Calculated properties

A Cu–Sn defect pair (Cu(i)–Sn(Hf)) in monoclinic hafnium dioxide [P21/c] was studied in PBE0 (remark: some electrons of Sn_Hf–Cu_i(-3) may be the host's own; the host may rearrange around Sn_Hf–Cu_i(-3)), where its pair binding energy (Sn(Hf)′′ + Cu(i)′ -> (Sn(Hf)-Cu(i))′′′, > 0 is attractive) equals 0.19 eV.